Q: What does RPBE-D3//r2SCAN+rVV10 give for CH$_{2}$F$_{2}$/α-quartz SiO$_{2}$(0001), geminal silanol density 9.7 nm⁻² (coverage 0.70 per nm², intact) (remark: the same calculation in r2SCAN+rVV10 missed its lab check)?
A: The E$_{slab}$+ads − E$_{slab}$ − E$_{ads}$,free is -0.17 eV.